Computed values

amorphous In-Ga-Zn oxide (In:Ga:Zn = 1:1:2), Zn atom (bonded to 4 O; 3.78 Å from the defect) at an O vacancy (charge 0; the missing O was bonded to 1 In, 1 Ga and 2 Zn; nearest metals Ga at 1.7 Å, Zn at 1.7 Å, In at 1.8 Å, Zn at 2.3 Å and In at 3.4 Å)
functional: DFT-r2SCAN
remark: such values missed their lab check; a learned potential made the glass
nuclear quadrupole coupling constant C_Q of ⁶⁷Zn: 34.2 MHz
electric field gradient asymmetry parameter: 0.80

bare Cu2O(111), ordered monolayer of the carboxylic acid C12H24O2 (R-COOH → RCOO* + H*, R = undecyl, H* on a surface anion), 4.84 molecules per nm², 3 per cell
functional: r2SCAN+rVV10 on rev-vdW-DF2 geometries
remark: this kind of calculation missed its lab check; such changes were mostly too negative; a non-stoichiometric surface may be more stable; not every molecule is bonded to the surface; protons moved, so the layer isn't quite the equation's product; includes a rearrangement of the surface
Φ_coated − Φ_uncoated (step in E_vac at zero band bending): -1.50 eV

clean Ru(0001) surface, reaction [C5H6O2]H* + Ru(EtCp)2 → [C5H6O2]Ru(EtCp)* + EtCpH (Ru(EtCp)2 = bis(ethylcyclopentadienyl)ruthenium) at a full inhibitor layer of acetylacetone (enol) (bound by Hacac → C5H7O2* + ½ H2; 2.5 per nm²), less one molecule per cell,, surface cell area 1.57 nm², p = 10 Pa
functional: transition-state theory on r2SCAN+rVV10
remark: not checked against measurements; no saddle was found; the products lie above the transition state; with estimated vibrations
lg(r_net / s⁻¹) per site, competing pathways excluded, T = 150 °C: -3.3
lg(r_net / s⁻¹) per site, competing pathways excluded, T = 250 °C: -2.9
lg(r_net / s⁻¹) per site, competing pathways excluded, T = 350 °C: -2.6

an O vacancy with added N near the interface of amorphous Al2O3 on amorphous InGaZnO4, 0.4 Å into the amorphous Al2O3 from interface 2
functional: HISS
remark: one site in one model; includes a wider rearrangement of the stack; not checked against measurements
dissociation energy for release of a free N atom, defect charge q = +1 in both initial and final states: 4.06 eV